Calculated properties

Ti2CF2 MXene
functional: HSE03
mean density of states in a window of roughly ±0.4 eV centred on E_F: 0.271 states/eV per atom